Crystal  Space group  System  Theory  Third-order force as a percentage of the second-order force for classical thermal displacements  4ph percentage of the scattering rate of heat-carrying modes  Percentage of lattice thermal conductivity from wave-like tunnelling
CaIn2Se4  Cccm  at 300 K  r2SCAN+rVV10  19  9  12
ZnWN2  P63mc  at 600 K  r2SCAN meta-GGA  16  19  2
Mn<sub>2</sub>CoSn  Imm2, no. 44  temp. 600 K  r2SCAN meta-GGA  23  9  12
Mg<sub>3</sub>Al<sub>2</sub>N<sub>4</sub>  C2/c, no. 15  temp. 600 K  r2SCAN meta-GGA  18  17  27
Sr<sub>2</sub>FeTaO<sub>6</sub>  P2<sub>1</sub>/c, no. 14  temp. 300 K  r2SCAN+U  14  15  21
ordered CdTe<sub>0.2</sub>S<sub>0.8</sub>  R3m, no. 160  temp. 300 K  r2SCAN+rVV10  25  31  3
RbV(SO<sub>4</sub>)<sub>2</sub>  R-3, no. 148  temp. 600 K  r2SCAN+U  19  29  34
LaNiO<sub>3</sub>  R-3c, no. 167  temp. 300 K  r2SCAN+U  19  12  16
defect chalcopyrite CdIn<sub>2</sub>Te<sub>4</sub>  -  temp. 600 K  r2SCAN+rVV10  29  22  6
Sn<sub>2</sub>WO<sub>5</sub>  P2<sub>1</sub>/c, no. 14  temp. 600 K  r2SCAN+rVV10  21  19  55
NiPd<sub>3</sub>S<sub>4</sub>  P4<sub>2</sub>/m, no. 84  temp. 300 K  r2SCAN meta-GGA  15  12  1
SrBiO<sub>2</sub>Br  Cmcm, no. 63  temp. 300 K  r2SCAN meta-GGA  16  13  4
SnSeS  C2/m, no. 12  temp. 300 K  r2SCAN+rVV10  16  5  1
clinopyroxene MnGeO<sub>3</sub>  -  temp. 600 K  r2SCAN+U  22  12  22
SnP<sub>2</sub>Se<sub>6</sub>  R3, no. 146  temp. 300 K  r2SCAN+rVV10  17  7  3
Li<sub>4</sub>SrP<sub>2</sub>  R-3m, no. 166  temp. 600 K  r2SCAN meta-GGA  27  12  17